First-principles data

According to r2SCAN+rVV10, the etch step (*Si)SiH2(OH) + H2O(g) → *SiH + SiH2(OH)2(g) (H2O breaking the last Si-Si back bond) on Si(111) with a monolayer of H (one on each outermost Si atom) (simulation cell of 1.15 nm²) (remark: not checked against measurements) has a binding energy of the reactant to the surface (negative if bound) of -0.39 eV, a ΔE (separated reactants → separated products) of -0.81 eV, an E(adsorbed products) − E(separated reactants) of -0.97 eV and an energy required to desorb the volatile reaction product of 0.17 eV. At the r2SCAN+rVV10 level, the reaction SbH3(g) → SbH2* + H* (dissociative adsorption; SbH2 goes to the Ge atom and H to the Si atom) at neighbouring atoms of two dimers in one row (bare Si and bare Ge) on clean Si(001) 2×1 (A = 2.36 nm² per surface cell) (remark: not checked against measurements; the adsorbed state is at another site) shows a binding energy before reaction (negative if bound) of -1.02 eV. According to rev-vdW-DF2//r2SCAN+rVV10, the reaction NH2* + H2S → SH* + NH3 (surface group's replacement) on GaN(10$\bar{1}$0), outermost Ga atoms each bonded to one NH$_2$, outermost N atoms each bonded to one H (A = 0.99 nm² per surface cell) (remark: not checked against measurements) has a binding energy before reaction (negative if bound) of -0.35 eV, a ΔE$_{rxn}$ from the separated reactants to the separated products of -0.49 eV, an overall reaction energy at the best site found, separated reactants to separated products of -0.65 eV, a reaction energy to the adsorbed product state, referenced to the separated reactants, before desorption of -0.81 eV and an energy cost of desorbing the gaseous product from the surface of 0.32 eV. According to HSE06-D3(BJ)//r2SCAN+rVV10, the reaction O-H* + HfCl4 → O-HfCl3* + HCl (first ligand exchange) on α-quartz SiO2(0001) with 9.7 geminal silanols per nm² (A = 1.44 nm² per surface cell) (remark: not checked against measurements) has a binding energy before reaction (negative if bound) of -1.16 eV, a ΔE$_{rxn}$ from the separated reactants to the separated products of -0.38 eV, an overall reaction energy at the best site found, separated reactants to separated products of -0.70 eV, a reaction energy to the adsorbed product state, referenced to the separated reactants, before desorption of -0.73 eV and an energy cost of desorbing the gaseous product from the surface of 0.35 eV. According to RPBE//r2SCAN+rVV10, the etch step (*N)2SiF2 + Cl2(g) → (*N)SiClF2 + *NCl (Cl2 breaking the Si-N back bond; once the site has reacted with 1 HF; the site also has a dative bond to *NH2) on β-Si$_3$N$_4$(0001) surface with 6.0 NH$_2$ and 6.0 NH groups per nm² (surface area of 1.50 nm² per cell) (remark: not checked against measurements) has an initial-state adsorption energy E$_{ads}$ (negative values indicate binding) of 0.07 eV and a reaction energy with the separated reactants as the zero of energy of 2.02 eV. According to r2SCAN+rVV10, the reaction GeH4(g) → GeH3* + H* (dissociative adsorption) at the two atoms of one dimer (bare Ge and bare Ge) on 2×1-reconstructed Ge(001), otherwise H-terminated (A = 2.56 nm² per surface cell) (remark: not checked against measurements) has a binding energy before reaction (negative if bound) of -0.36 eV and a reaction energy with the separated reactants as the zero of energy, to the product of -1.84 eV.